{"compound": "SiBrN(CH3)2* → N(CH3)2* + SiBr* on the Si-terminated ZrSi2(021) surface (c < a < b)", "method": "optB88-vdW//rev-vdW-DF2", "remark": "the same calculation in rev-vdW-DF2 missed its lab check", "activation energy (Ea) relative to the adsorbed reactant state [eV]": 0.45}